1. glassy SiO2, reaction Si-O + H2O → Si-OH + H-O of one molecule with one Si-O bond, at one 1.61 Å bond picked for a low transition state, with the attacked Si bonded to 4 O, and the leaving O to 2 Si at an angle of 132° to the bond, in the product: r2SCAN+rVV10 (remark: a learned potential made the glass) interatomic distance from the attacked Si center to the leaving-group O 2.60 Å, Si–O distance (attacked atom to the molecule's O) 1.63 Å, interatomic distance between the reacting molecule's O and the migrating H 2.41 Å, distance of the transferred hydrogen atom from the leaving oxygen atom 0.97 Å